Simulation summary

1. an isolated pair of neutral Ag and Hg atoms, lowest electronic state found, positive if the Hg end is positive: scalar-relativistic r2SCAN dipole moment (2.6 Å apart) 0.51 D